According to r²SCAN, a Zn atom (neighbours O at 1.83, 1.91 and 2.09 Å; nearest metal Ga at 2.79 Å; 1.91 Å from the defect) at an O vacancy (charge +1; the missing O was bonded to 1 Ga and 3 Zn; nearest metals Ga at 1.7 Å, Zn at 1.9 Å, Zn at 2.5 Å, Zn at 2.7 Å and Ga at 3.2 Å) in amorphous gallium-zinc oxide (1:5 Ga:Zn) (remark: a learned potential made the glass; this form is never the stable one in HSE06) has a s-orbital spin population in the atom's PAW sphere of 0.007 electrons, a p component of the local spin magnetization in the PAW sphere of 0.025 electrons and a l = 2 spin population in the atom's PAW augmentation sphere of 0.022 electrons. According to HSE06 on r²SCAN geometries, a Zn atom (neighbours O at 1.97, 2.00 and 2.07 Å; nearest metal Zn at 2.86 Å; 1.85 Å from the defect) at an O vacancy (charge +1; the missing O was bonded to 4 Zn; nearest metals Zn at 1.8 Å, Zn at 1.8 Å, Zn at 1.9 Å, Zn at 2.1 Å and Ga at 3.4 Å) in amorphous In-Ga-Zn oxide (In:Ga:Zn = 5:1:6) (remark: a learned potential made the glass; it may ionize in a larger cell; this form is never the stable one in HSE06) has a s-orbital spin population in the atom's PAW sphere of 0.023 electrons, a p component of the local spin magnetization in the PAW sphere of 0.020 electrons and a l = 2 spin population in the atom's PAW augmentation sphere of 0.012 electrons. At the r²SCAN level, an O atom (neighbours Zn at 1.96 Å (which has 4 O), In at 2.08 Å (5 O), In at 2.11 Å (5 O); 2.92 Å from the defect) at an O vacancy (charge +1; the missing O was bonded to 3 In; nearest metals In at 1.5 Å, In at 1.9 Å, In at 3.4 Å, Zn at 3.5 Å and In at 3.5 Å) in amorphous indium-zinc oxide (2:1 In:Zn) (remark: a learned potential made the glass; it may ionize in a larger cell; this form is never the stable one in HSE06) shows a s-orbital spin population in the atom's PAW sphere of 0.002 electrons and a p component of the local spin magnetization in the PAW sphere of 0.033 electrons. At the LAK on r²SCAN geometries level, an In atom (neighbours O at 2.01, 2.08 and 2.10 Å; nearest metal In at 3.16 Å; 1.67 Å from the defect) with the most spin in its sphere at an O vacancy (charge +1; the missing O was bonded to 3 In; nearest metals In at 1.7 Å, In at 2.2 Å, In at 2.3 Å, Ga at 3.1 Å and Zn at 3.4 Å) in amorphous multicomponent oxide with In, Ga and Zn cations in a mole ratio of 2:3:1 (remark: a learned potential made the glass; this form is never the stable one in HSE06) shows a s-orbital spin population in the atom's PAW sphere of 0.096 electrons, a p component of the local spin magnetization in the PAW sphere of 0.080 electrons and a l = 2 spin population in the atom's PAW augmentation sphere of 0.005 electrons. At the HSE06 on r²SCAN geometries level, a Zn atom (neighbours O at 1.93, 2.07 and 2.17 Å; H at 1.59 Å; nearest metal Ga at 2.72 Å; 1.59 Å from the defect) at an O vacancy holding one H (charge 0; as H on metal; the missing O was bonded to 1 Ga and 2 Zn; nearest metals Ga at 1.7 Å, Zn at 1.8 Å, Zn at 2.2 Å, Zn at 2.6 Å and Ga at 3.2 Å) in amorphous In-Ga-Zn oxide (In:Ga:Zn = 1:3:6) (remark: a learned potential made the glass; this form is never the stable one in HSE06) shows a s-orbital spin population in the atom's PAW sphere of -0.004 electrons, a p component of the local spin magnetization in the PAW sphere of 0.020 electrons and a l = 2 spin population in the atom's PAW augmentation sphere of 0.026 electrons. According to HSE06 on r²SCAN geometries, an In atom (neighbours O at 2.08, 2.09, 2.13, 2.26 and 2.27 Å; nearest metal Zn at 3.10 Å; 2.35 Å from the defect) at an O vacancy (charge +1; the missing O was bonded to 3 In and 1 Zn; nearest metals In at 2.1 Å, In at 2.3 Å, In at 2.4 Å, Zn at 2.4 Å and Zn at 3.0 Å) in amorphous-phase InGaZnO₄ (remark: a learned potential made the glass; it may ionize in a larger cell; this form is never the stable one in HSE06) has a s-orbital spin population in the atom's PAW sphere of 0.013 electrons, a p component of the local spin magnetization in the PAW sphere of 0.003 electrons and a l = 2 spin population in the atom's PAW augmentation sphere of 0.001 electrons. At the r²SCAN level, a Zn atom (neighbours O at 1.94, 1.95, 2.01 and 2.09 Å; nearest metal Zn at 2.85 Å; 4.9 Å from the defect) at an O vacancy (charge +1; the missing O was bonded to 1 Ga and 2 Zn; nearest metals Ga at 1.9 Å, Zn at 2.2 Å, Zn at 2.3 Å, Zn at 3.3 Å and Zn at 3.4 Å) in amorphous Ga-Zn oxide (Ga:Zn = 1:2) (remark: a learned potential made the glass; this form is never the stable one in HSE06) shows a s-orbital spin population in the atom's PAW sphere of 0.003 electrons, a p component of the local spin magnetization in the PAW sphere of 0.003 electrons and a l = 2 spin population in the atom's PAW augmentation sphere of 0.002 electrons. At the r²SCAN level, a Ga atom (neighbours O at 1.82, 1.84 and 1.88 Å; nearest metal Ga at 2.85 Å; 1.9 Å from the defect) with the most spin in its sphere at an O vacancy (charge +1; the missing O was bonded to 3 Ga; nearest metals Ga at 1.7 Å, Ga at 1.9 Å, Ga at 2.2 Å, Ga at 3.4 Å and Ga at 3.5 Å) in amorphous multicomponent oxide with In, Ga and Zn cations in a mole ratio of 1:3:2 (remark: a learned potential made the glass; this form is never the stable one in HSE06) shows a s-orbital spin population in the atom's PAW sphere of 0.077 electrons, a p component of the local spin magnetization in the PAW sphere of 0.100 electrons and a l = 2 spin population in the atom's PAW augmentation sphere of 0.008 electrons. According to r²SCAN, an O atom (neighbours Zn at 2.03 Å (which has 5 O), In at 2.13 Å (5 O), In at 2.17 Å (5 O), In at 2.19 Å (4 O); 2.76 Å from the defect) at an O vacancy (charge +1; the missing O was bonded to 3 In and 1 Ga; nearest metals In at 1.9 Å, In at 2.3 Å, In at 2.5 Å, Ga at 2.8 Å and In at 3.8 Å) in amorphous multicomponent oxide with In, Ga and Zn cations in a mole ratio of 3:2:1 (remark: a learned potential made the glass; it may ionize in a larger cell; this form is never the stable one in HSE06) has a s-orbital spin population in the atom's PAW sphere of 0.012 electrons and a p component of the local spin magnetization in the PAW sphere of 0.065 electrons. According to r²SCAN, a Ga atom (neighbours O at 1.80, 1.80 and 1.92 Å; nearest metal Ga at 2.80 Å; 1.65 Å from the defect) with the most spin in its sphere at an O vacancy holding one H (charge 0; as H on metal; the missing O was bonded to 2 Ga and 1 Zn; nearest metals Ga at 1.6 Å, Ga at 1.8 Å, Zn at 2.1 Å, Ga at 3.2 Å and Ga at 3.3 Å) in amorphous Ga-Zn oxide (Ga:Zn = 2:1) (remark: a learned potential made the glass; this form is never the stable one in HSE06) has a s-orbital spin population in the atom's PAW sphere of 0.055 electrons, a p component of the local spin magnetization in the PAW sphere of 0.093 electrons and a l = 2 spin population in the atom's PAW augmentation sphere of 0.015 electrons. At the HSE06 on r²SCAN geometries level, a Ga atom (neighbours O at 1.82, 1.86, 1.89 and 1.89 Å; nearest metal Ga at 3.08 Å; 3.97 Å from the defect) at an O vacancy (charge +1; the missing O was bonded to 3 Ga and 1 Zn; nearest metals Ga at 1.6 Å, Ga at 1.9 Å, Zn at 2.6 Å, Ga at 2.8 Å and Ga at 3.6 Å) in amorphous gallium-zinc oxide (5:1 Ga:Zn) (remark: a learned potential made the glass; this form is never the stable one in HSE06) shows a s-orbital spin population in the atom's PAW sphere of 0.004 electrons, a p component of the local spin magnetization in the PAW sphere of 0.004 electrons and a l = 2 spin population in the atom's PAW augmentation sphere of 0.001 electrons. At the r²SCAN level, an In atom (neighbours O at 2.03, 2.03, 2.07 and 2.29 Å; nearest metal Ga at 3.23 Å; 2.6 Å from the defect) at an O vacancy (charge +1; the missing O was bonded to 2 In and 1 Ga; nearest metals Ga at 1.9 Å, In at 2.2 Å, In at 2.6 Å, In at 3.5 Å and In at 3.7 Å) in amorphous multicomponent oxide with In, Ga and Zn cations in a mole ratio of 3:1:1 (remark: a learned potential made the glass; it may ionize in a larger cell; this form is never the stable one in HSE06) shows a s-orbital spin population in the atom's PAW sphere of 0.007 electrons, a p component of the local spin magnetization in the PAW sphere of 0.001 electrons and a l = 2 spin population in the atom's PAW augmentation sphere of 0.000 electrons. According to HSE06 on r²SCAN geometries, an O atom (neighbours Ga at 1.85 Å (which has 4 O), Ga at 1.90 Å (4 O), Ga at 1.96 Å (5 O); 2.46 Å from the defect) at an O vacancy holding two H (charge +1; as two H on metals; the missing O was bonded to 1 In and 3 Ga; nearest metals Ga at 2.1 Å, Ga at 2.3 Å, In at 2.3 Å, Ga at 2.9 Å and In at 3.6 Å) in amorphous indium-gallium oxide (1:5 In:Ga) (remark: a learned potential made the glass; the structure isn't a minimum in HSE06; this form is never the stable one in HSE06) has a s-orbital spin population in the atom's PAW sphere of 0.003 electrons and a p component of the local spin magnetization in the PAW sphere of 0.065 electrons. At the LAK on r²SCAN geometries level, a Ga atom (neighbours O at 1.78, 1.84 and 1.91 Å; nearest metal In at 3.01 Å; 2.72 Å from the defect) with the most spin in its sphere at an O vacancy (charge +1; the missing O was bonded to 2 In, 1 Ga and 1 Zn; nearest metals In at 2.4 Å, In at 2.4 Å, Zn at 2.5 Å, Ga at 2.7 Å and Ga at 3.2 Å) in amorphous multicomponent oxide with In, Ga and Zn cations in a mole ratio of 2:1:3 (remark: a learned potential made the glass; it may ionize in a larger cell; this form is never the stable one in HSE06) shows a s-orbital spin population in the atom's PAW sphere of 0.044 electrons, a p component of the local spin magnetization in the PAW sphere of 0.059 electrons and a l = 2 spin population in the atom's PAW augmentation sphere of 0.017 electrons. According to HSE06 on r²SCAN geometries, an O atom (neighbours Ga at 1.86 Å (which has 4 O), In at 2.14 Å (5 O), In at 2.24 Å (7 O), In at 2.26 Å (4 O); 2.97 Å from the defect) at an O vacancy (charge +1; the missing O was bonded to 2 In and 1 Ga; nearest metals In at 1.8 Å, In at 2.1 Å, Ga at 2.6 Å, Ga at 3.2 Å and Ga at 3.4 Å) in amorphous indium-gallium oxide (2:1 In:Ga) (remark: a learned potential made the glass; this form is never the stable one in HSE06) has a s-orbital spin population in the atom's PAW sphere of 0.005 electrons and a p component of the local spin magnetization in the PAW sphere of 0.036 electrons. At the LAK on r²SCAN geometries level, a Ga atom (neighbours O at 1.81, 1.84, 1.86 and 1.95 Å; H at 1.94 Å; nearest metal Ga at 3.18 Å; 1.94 Å from the defect) at interstitial H (charge 0; as H on metal; nearest metals Ga at 1.8 Å, Ga at 1.9 Å, Ga at 2.4 Å, Ga at 2.9 Å and Ga at 3.0 Å) in amorphous-phase Ga₂O₃ (remark: a learned potential made the glass; the structure isn't a minimum in HSE06; this form is never the stable one in HSE06) shows a s-orbital spin population in the atom's PAW sphere of -0.003 electrons, a p component of the local spin magnetization in the PAW sphere of -0.004 electrons and a l = 2 spin population in the atom's PAW augmentation sphere of 0.005 electrons. At the LAK on r²SCAN geometries level, an In atom (neighbours O at 2.04, 2.10, 2.16, 2.22 and 2.34 Å; nearest metal Ga at 3.16 Å; 2.38 Å from the defect) at an O vacancy (charge +1; the missing O was bonded to 3 In and 1 Ga; nearest metals Ga at 1.8 Å, In at 2.3 Å, In at 2.4 Å, In at 3.2 Å and In at 3.7 Å) in amorphous In-Ga oxide (In:Ga = 3:1) (remark: a learned potential made the glass; it may ionize in a larger cell; this form is never the stable one in HSE06) shows a s-orbital spin population in the atom's PAW sphere of 0.008 electrons, a p component of the local spin magnetization in the PAW sphere of 0.003 electrons and a l = 2 spin population in the atom's PAW augmentation sphere of 0.003 electrons. At the HSE06 on r²SCAN geometries level, an In atom (neighbours O at 2.09, 2.13, 2.15, 2.24 and 2.25 Å; nearest metal Zn at 3.22 Å; 2.18 Å from the defect) at an O vacancy (charge +1; the missing O was bonded to 2 In and 2 Zn; nearest metals Zn at 1.7 Å, In at 2.1 Å, In at 2.2 Å, Zn at 2.9 Å and Zn at 3.4 Å) in amorphous multicomponent oxide with In, Ga and Zn cations in a mole ratio of 5:1:3 (remark: a learned potential made the glass; the structure isn't a minimum in HSE06; it may ionize in a larger cell; this form is never the stable one in HSE06) shows a s-orbital spin population in the atom's PAW sphere of 0.010 electrons, a p component of the local spin magnetization in the PAW sphere of 0.011 electrons and a l = 2 spin population in the atom's PAW augmentation sphere of 0.008 electrons. At the LAK on r²SCAN geometries level, an O atom (neighbours In at 2.12 Å (which has 5 O), In at 2.13 Å (5 O), In at 2.23 Å (6 O), In at 2.62 Å (6 O); 3.22 Å from the defect) at an O vacancy (charge +1; the missing O was bonded to 4 In; nearest metals In at 2.2 Å, In at 2.2 Å, In at 2.3 Å, In at 2.7 Å and In at 3.8 Å) in amorphous multicomponent oxide with In, Ga and Zn cations in a mole ratio of 4:1:1 (remark: a learned potential made the glass; it may ionize in a larger cell; this form is never the stable one in HSE06) shows a s-orbital spin population in the atom's PAW sphere of 0.006 electrons and a p component of the local spin magnetization in the PAW sphere of 0.041 electrons. According to HSE06 on r²SCAN geometries, a Ga atom (neighbours O at 1.82, 1.87, 1.90 and 1.93 Å; nearest metal Zn at 3.20 Å; 2.46 Å from the defect) at interstitial H (charge 0; as H on metal; nearest metals Zn at 1.8 Å, Ga at 2.5 Å, Ga at 2.9 Å, Ga at 3.0 Å and Ga at 3.1 Å) in amorphous multicomponent oxide with In, Ga and Zn cations in a mole ratio of 1:2:1 (remark: a learned potential made the glass; this form is never the stable one in HSE06) has a s-orbital spin population in the atom's PAW sphere of -0.003 electrons, a p component of the local spin magnetization in the PAW sphere of -0.004 electrons and a l = 2 spin population in the atom's PAW augmentation sphere of 0.000 electrons. According to r²SCAN, an In atom (neighbours O at 2.08, 2.12, 2.14, 2.17 and 2.18 Å; nearest metal Zn at 3.05 Å; 5.16 Å from the defect) at an O vacancy (charge +1; the missing O was bonded to 3 Zn; nearest metals Zn at 1.7 Å, Zn at 1.8 Å, Zn at 2.1 Å, Zn at 2.9 Å and Zn at 3.2 Å) in amorphous indium-zinc oxide (1:2 In:Zn) (remark: a learned potential made the glass; it may ionize in a larger cell; this form is never the stable one in HSE06) has a s-orbital spin population in the atom's PAW sphere of 0.003 electrons, a p component of the local spin magnetization in the PAW sphere of 0.003 electrons and a l = 2 spin population in the atom's PAW augmentation sphere of 0.001 electrons. According to HSE06 on r²SCAN geometries, an O atom (neighbours Zn at 1.91 Å (which has 3 O), Zn at 1.95 Å (4 O), In at 2.12 Å (6 O); 2.74 Å from the defect) at interstitial H (charge 0; as H on metal; nearest metals Zn at 1.6 Å, Zn at 1.9 Å, In at 2.4 Å, Zn at 3.1 Å and Zn at 3.2 Å) in amorphous indium-zinc oxide (1:1 In:Zn) (remark: a learned potential made the glass; the structure isn't a minimum in HSE06; this form is never the stable one in HSE06) has a s-orbital spin population in the atom's PAW sphere of 0.003 electrons and a p component of the local spin magnetization in the PAW sphere of 0.111 electrons. At the r²SCAN level, a Ga atom (neighbours O at 1.92, 1.94, 1.94 and 2.03 Å; nearest metal Zn at 2.80 Å; 1.77 Å from the defect) with the most spin in its sphere at an O vacancy (charge +1; the missing O was bonded to 1 In, 1 Ga and 2 Zn; nearest metals Ga at 1.8 Å, Zn at 2.2 Å, In at 2.5 Å, Zn at 2.6 Å and Zn at 3.2 Å) in amorphous In-Ga-Zn oxide (In:Ga:Zn = 1:1:4) (remark: a learned potential made the glass; this form is never the stable one in HSE06) shows a s-orbital spin population in the atom's PAW sphere of 0.085 electrons, a p component of the local spin magnetization in the PAW sphere of 0.076 electrons and a l = 2 spin population in the atom's PAW augmentation sphere of 0.013 electrons.